Calculated properties

crystal  symmetry  functional  formation energy [eV per atom]  experiment
Ga2Ni3La5Si3BrF  R3m, No. 160  r2SCAN  -1.2  -
Ru2Ba3O7  I4/mmm, No. 139  r2SCAN  -2.2  -
Zr4SeS  P4mm, No. 99  r2SCAN  -1.1  -
W2NbO8  P212121, No. 19  r2SCAN+U  -2.4  -
AlCdSbTe  R3m, No. 160  HSE06+D3  -0.3  -
Sb2Te3  C2/m, No. 12  rev-vdW-DF2  -0.1  Sb2Te3 (rhombohedral, R-3m): formation enthalpy = -56.5 kJ/mol (298 K)
Nb19GdLaLi3O32  P1, No. 1  r2SCAN  -2.6  -
LiY6Mg22  R3m  r2SCAN  -0.1  -